{"compound": "InSn2Te4", "space_group": "I-42d", "system": "(110) facet, 3.7 Å film", "method": "PBEsol", "electron work function [eV]": 5.12}